Simulation summary

We ran HSE06-D3(BJ)//r2SCAN+rVV10 on the etch step (*O)SiF3 + SF4(g) → *OSF3 + SiF4(g) (SF4 breaking the last Si-O back bond; once the site has reacted with 1 HF) on hydroxylated (0001) surface of α-quartz SiO₂ with 9.7 geminal Si-OH groups per nm² (1.44 nm² surface cell) (remark: r2SCAN+rVV10 missed its lab check on barriers; the saddle may be that of another motion) and found that its activation energy from the adsorbed state is 1.67 eV, its E(TS) − E(separated reactants) is 1.43 eV, its reverse barrier from an intermediate is 1.11 eV and its overall activation barrier including desorption (largest uphill energy difference from any state to a later one) is 1.67 eV.
When the reaction P(SiH3)3(g) + Cl* → P(SiH3)2* + SiH3Cl(g) (exchange with a surface group; the two bonds swap partners) at a surface Ge atom on Cl-covered Ge(111) (1.25 nm² cell) is calculated with HSE06-D3(BJ)//r2SCAN+rVV10 with a CCSD(T) cluster correction (remark: not checked against measurements; a higher saddle may lie on the way; the saddle covers only part of the step), the activation energy from the adsorbed state is 1.97 eV, the apparent activation energy (TS relative to the separated reactants) is 1.55 eV, the reverse barrier height with respect to the products in their adsorbed state is 1.97 eV and the overall barrier height, largest energy difference between any state and a later, higher one, counting desorption is 1.97 eV.
We ran rev-vdW-DF2//r2SCAN+rVV10 on the etch step (*N)2(*NH)Si(NH2) + HF(g) + H2O(g) → (*N)2(*NH)SiF + H2O(g) + NH3(g) (HF replacing NH2, with H2O as the proton's relay) on amorphous Si₃N₄ surface terminated with 4.3 NH₂ and 4.3 NH per nm² (at the Si atom initially coordinated to four N atoms at 1.71, 1.71, 1.81 and 1.85 Å, breaking the 1.71 Å bond, 1.16 nm² supercell) (remark: r2SCAN+rVV10 missed its lab check on barriers; a higher saddle may lie on the way; its edge-sharing tetrahedra may be unusually reactive; one patch of a glass that a learned potential made; one site of one small amorphous model; the saddle covers only part of the step; the surface is metastable, as it has a lower form) and found that its activation energy from the adsorbed state is 1.11 eV, its E(TS) − E(separated reactants) is -0.57 eV and its energy barrier for the back reaction from the adsorbed product complex is 1.31 eV.
We ran r2SCAN+rVV10 on the reaction Si-H* + Sb(NMe2)3 → Si-Sb(NMe2)2* + HNMe2 (ligand exchange on a hydrogen-ended surface) on Si(100)-(2×1)-H with singly H-terminated dimer atoms (1.18 nm² surface cell) (remark: not checked against measurements) and found that its activation energy from the adsorbed state is 0.50 eV, its apparent activation energy (TS relative to the separated reactants) is -0.11 eV and its reverse barrier height with respect to the products in their adsorbed state is 0.45 eV.
When the ligand transfer F* + SiCl(CH3)3 → Cl* + SiF(CH3)3, which hands Cl to a top Ga atom (originally bonded to 3 F and 2 O) on fluorinated β-Ga₂O₃(010), θ(F) = 11.6 nm⁻² (1.37 nm² surface cell) is calculated with ωB97M-V//r2SCAN+rVV10 (remark: r2SCAN+rVV10 missed its lab check on barriers; the surface is metastable, as it has a lower form), the activation energy from the adsorbed state is 0.68 eV, the energy of the transition state relative to the isolated reactants is -0.35 eV and the energy barrier of the back reaction from the adsorbed products is 1.37 eV.
We ran RPBE//r2SCAN+rVV10 on the etch step CH3Cl(g) → CH3 (on 1 As) + Cl (on 1 Ga) (CH3Cl breaking its C-Cl bond) on clean GaAs(110) surface (1.35 nm² surface cell) (remark: not checked against measurements) and found that its activation energy from the adsorbed state is 0.83 eV, its E(TS) − E(separated reactants) is 0.92 eV, its energy barrier for the reverse reaction is 1.62 eV and its overall reaction barrier, taken as the greatest climb from any state to one after it is 0.92 eV.
When the etch step Cl2(g) → Cl (on a further Si) + Cl (on the site's neighbour Si), with the surface's Si-Si parted, and Si-H formed (the first reaction of Cl2 near the Si-Si back bond of (*GeH)(*Si)2SiH) on Si0.5Ge0.5(100)-(2×1), with one H on each dimer atom (near the site: one Si that starts bonded to Si at 2.35, Ge at 2.38, Ge at 2.40 and Ge at 2.41 Å, 1.22 nm² cell) is calculated with HSE06-D3(BJ)//r2SCAN+rVV10 (remark: r2SCAN+rVV10 missed its lab check on barriers; another bond may react more easily; its electronic state is in doubt; one random arrangement of the alloy; the path was followed in a higher electronic state), the activation energy from the adsorbed state is 0.50 eV, the E(TS) − E(separated reactants) is 0.20 eV, the reverse barrier from an intermediate is 1.94 eV and the overall reaction barrier, taken as the greatest climb from any state to one after it is 0.50 eV.
When the reaction PH2C(CH3)3(g) → PHC(CH3)3* + H* (dissociative adsorption; PHC(CH3)3 goes to the In atom and H to the As atom) at a threefold atom at the trench's edge and the dimer atom that it bears (bare In and bare As) on InAs(001)-β2(2×4), clean (2.96 nm² surface cell) is calculated with r2SCAN+rVV10 (remark: this method missed its lab check on barriers), the activation energy from the adsorbed state is 1.28 eV, the apparent activation energy (TS relative to the separated reactants) is 0.12 eV and the activation energy for the back reaction is 0.80 eV.